First-principles data

According to r²SCAN+U, Ce6OsBr10 in P-1 has a mean Bader charge (Ce) of 1.63 e, a mean Bader charge (Os) of -2.48 e and a mean Bader charge (Br) of -0.73 e.
At the DFT-r2SCAN level, rubidium hexafluoroiridate(V) in R-3m shows a mean Bader charge (Rb) of 0.95 e, a mean Bader charge (Ir) of 2.51 e and a mean Bader charge (F) of -0.58 e.
According to DFT-r2SCAN, Ti6Ir7Ga16 in Fm-3m has a mean Bader charge (Ti) of 1.27 e, a mean Bader charge (Ir) of -1.63 e and a mean Bader charge (Ga) of 0.24 e.
At the DFT-r2SCAN level, LaPd9Zn3 in C2/m shows a mean Bader charge (La) of 1.67 e, a mean Bader charge (Pd) of -0.32 e and a mean Bader charge (Zn) of 0.41 e.
According to DFT-r2SCAN, CaFeIrC2 in Cm has a mean Bader charge (Ca) of 1.44 e, a mean Bader charge (Fe) of 0.61 e, a mean Bader charge (Ir) of -0.02 e and a mean Bader charge (C) of -1.02 e.
At the r²SCAN+U level, Mg2WMoO6 in P21/c shows a mean Bader charge (Mg) of 1.76 e, a mean Bader charge (W) of 2.86 e, a mean Bader charge (Mo) of 1.98 e and a mean Bader charge (O) of -1.39 e.
At the DFT-r2SCAN level, K3ZnH5 in I4/mcm shows a mean Bader charge (K) of 0.80 e, a mean Bader charge (Zn) of 0.58 e and a mean Bader charge (H) of -0.60 e.
According to DFT-r2SCAN, B2 MnRh has a mean Bader charge (Mn) of 0.82 e and a mean Bader charge (Rh) of -0.82 e.